compound & space group & case & method & remark & result \\
\hline
zircon-type HfSiO$_{4}$ & - & Fe$_{\mathrm{Si}}$ center & HSE06 hybrid DFT & - & shortest Fe–O bond length, q = +2 1.61 angstrom; Δr(Fe) from the lattice site, q = +2 0.00 angstrom; shortest Fe–O bond length, q = +1 1.67 angstrom; Δr(Fe) from the lattice site, q = +1 0.00 angstrom; shortest Fe–O bond length, q = 0 1.73 angstrom; Δr(Fe) from the lattice site, q = 0 0.00 angstrom \\
ordered Hf$_{0.5}$Zr$_{0.5}$O$_{2}$ & P$\bar{1}$ & Fe$_{\mathrm{Zr}}$ center, alloy with an ordered atomic arrangement & HSE06 hybrid DFT & this charge state isn't settled & shortest Fe–O bond length, q = +4 1.77 angstrom; Δr(Fe) from the lattice site, q = +4 0.41 angstrom; shortest Fe–O bond length, q = +2 1.79 angstrom; Δr(Fe) from the lattice site, q = +2 0.45 angstrom; shortest Fe–O bond length, q = -1 1.95 angstrom; Δr(Fe) from the lattice site, q = -1 0.12 angstrom \\